Calculated properties

Task: estimate the r²SCAN result for GdKO2 (R-3m, #166).
Answer: formation energy per atom -2.92 eV atom⁻¹

Q: What does r²SCAN give for LaRu2Si2 (I4/mmm, #139)?
A: The formation energy per atom is -0.94 eV atom⁻¹.

Q: What does r²SCAN give for Na4O3Zn (C2/m, #12)?
A: The formation energy per atom is -1.44 eV atom⁻¹.

Task: estimate the r²SCAN result for Mo5Sn (Cmcm, #63) (no spin).
Answer: formation energy per atom 0.07 eV atom⁻¹

Task: estimate the r²SCAN result for Ag3O4P (C2/c, #15).
Answer: formation energy per atom -1.23 eV atom⁻¹
Experimentally, Ag3O4P (P-43n) has a formation enthalpy of -1005 kJ/mol (298 K).

Task: estimate the r²SCAN result for cotunnite NOTa.
Answer: formation energy per atom -1.92 eV atom⁻¹

Task: estimate the HSE06+D3 result for F3OSb (Cmc21, #36).
Answer: formation energy per atom -2.00 eV atom⁻¹

Q: What does r²SCAN give for As4MgRh6 (P-6m2, #187)?
A: The formation energy per atom is -0.57 eV atom⁻¹.

Q: What does r²SCAN give for BeKLiS2 (I-4m2, #119)?
A: The formation energy per atom is -1.33 eV atom⁻¹.

Task: estimate the r2SCAN+rVV10 result for SbSrTh (I4/mmm, #139).
Answer: formation energy per atom -0.90 eV atom⁻¹

Q: What does r²SCAN give for O4Rh2Zn (Fd-3m, #227)?
A: The formation energy per atom is -1.15 eV atom⁻¹.

Task: estimate the r²SCAN result for LaLuS2Se (Pnma, #62).
Answer: formation energy per atom -2.39 eV atom⁻¹

Task: estimate the r²SCAN result for BaAcAl6 (Amm2).
Answer: formation energy per atom -0.33 eV atom⁻¹

Task: estimate the r²SCAN result for Re47Pt (P-62m).
Answer: formation energy per atom -0.01 eV atom⁻¹

Task: estimate the r2SCAN+rVV10 result for Cl2Hg3Te2 (I213, #199).
Answer: formation energy per atom -0.55 eV atom⁻¹

Task: estimate the r²SCAN result for C2Sn2Zr3 (P-3m1, #164).
Answer: formation energy per atom -0.77 eV atom⁻¹

Task: estimate the r²SCAN result for F4Li2Ni (Cmmm, #65).
Answer: formation energy per atom -2.73 eV atom⁻¹

Task: estimate the r²SCAN result for AsI3Zn3 (Amm2, #38).
Answer: formation energy per atom -0.54 eV atom⁻¹

Task: estimate the r²SCAN result for B4CCsN3 (P63/mmc, #194).
Answer: formation energy per atom -1.02 eV atom⁻¹

Q: What does r2SCAN+D3 give for Br2HLa (P63/mmc, #194)?
A: The formation energy per atom is -1.84 eV atom⁻¹.

Q: What does HSE06 give for Li3NaSe2 (P-4m2, #115)?
A: The formation energy per atom is -1.29 eV atom⁻¹.

Q: What does r²SCAN give for Hf2SbTh (Cmcm, #63)?
A: The formation energy per atom is -0.57 eV atom⁻¹.

Task: estimate the r²SCAN result for Ir2Os2Pt (P3m1, #156).
Answer: formation energy per atom 0.04 eV atom⁻¹

Q: What does r²SCAN give for Co2TlP2 (I4/mmm)?
A: The formation energy per atom is -0.29 eV atom⁻¹.